Calculated properties

[rev-vdW-DF2] ordered SnSe0.5Te1.5 in Imm2, no. 44: volumetric mass density = 6.051 g cm⁻³, mean nearest-neighbour (NN) spacing = 2.865 Å, lattice parameter along the a axis = 4.103 Å, b = 23.73 Å, unit-cell edge length c = 7.885 Å, average of the 6 shortest interatomic distances from the Sn site = 3.109 Å
[PBEsol] zinc-blende lead monoselenide: volumetric mass density = 6.106 g cm⁻³, mean nearest-neighbour (NN) spacing = 2.935 Å, lattice parameter along the a axis = 6.777 Å, average of the 4 shortest interatomic distances from the Pb site = 2.935 Å [observed: PbSe (clausthalite, Fm-3m): density = 8.1 g/cm³ (288 K)]